Simulation summary

## CrMn2Ga (Fm-3m), +2.4% biaxial strain in the (001) plane
PET-OMat-S (machine-learned potential) results
energy relative to the unstrained structure: 8.706 meV/atom
mean in-plane stress (negative in compression): 4.600 GPa

## CaRhNiSi2 (I-4m2), +1.2% uniaxial strain along [110]
SevenNet-l3i5 (machine-learned potential) results
energy relative to the unstrained structure: 0.801 meV/atom
uniaxial tensile stress (negative in compression): 1.266 GPa

## Cd5Hg2S6Se (Imm2), +1% uniaxial strain along [100]
PET-OMat-S (machine-learned potential) results
energy relative to the unstrained structure: 0.403 meV/atom
uniaxial tensile stress (negative in compression): 0.469 GPa

## zinc-blende InSb (F-43m), +2% uniaxial strain along [110]
DFT (r2SCAN) results
energy relative to the unstrained structure: 2.408 meV/atom
uniaxial tensile stress (negative in compression): 1.118 GPa

## BaTa2As2O11 (R-3m), +1.2% biaxial strain in the (11-20) plane
DFT (PBEsol) results
energy relative to the unstrained structure: 1.959 meV/atom
mean in-plane stress (negative in compression): 1.663 GPa

## NaYIn2Br6 (R3), +1.8% shear strain between [0001] and [11-20]
DFT-LDA results
energy relative to the unstrained structure: 0.195 meV/atom
shear stress component: 0.113 GPa

## Mg5Se2Te3 (I-4m2), +1.6% uniaxial strain along [001]
DFT (r2SCAN) results
energy relative to the unstrained structure: 0.545 meV/atom
uniaxial tensile stress (negative in compression): 0.368 GPa

## Na2TaBiO6 (R3), +1.6% biaxial strain in the (10-10) plane
DFT (r2SCAN) results
energy relative to the unstrained structure: 5.083 meV/atom
mean in-plane stress (negative in compression): 4.044 GPa

## SnGe3Si6 (Imm2), -3% biaxial strain in the (100) plane
PET-MAD-S 1.6 (machine-learned potential) results
energy relative to the unstrained structure: 20.17 meV/atom
mean in-plane stress (negative in compression): -5.037 GPa

## alpha-Sr2VO4 (I4/mmm), +3% biaxial strain in the (001) plane
PET-OMat-S (machine-learned potential) results
energy relative to the unstrained structure: 13.98 meV/atom
mean in-plane stress (negative in compression): 5.120 GPa

## InAl2N3 (I-4m2), +1% biaxial strain in the (001) plane, other dimensions held
DFT (PBEsol) results
energy relative to the unstrained structure: 2.611 meV/atom
mean in-plane stress (negative in compression): 3.748 GPa

## KTaO3 (Pm-3m), -2% uniaxial strain along [111]
rev-vdW-DF2 results
energy relative to the unstrained structure: 4.356 meV/atom
uniaxial tensile stress (negative in compression): -5.493 GPa